Computed values

Within derived from HSE06, and from the study of doping limits (r2SCAN, against HSE06's band edges), Ag$_3$Al$_4$LiMg$_4$O$_{16}$Zn$_4$ (P1) is found to have a span between the two doping limits of 0.55 eV.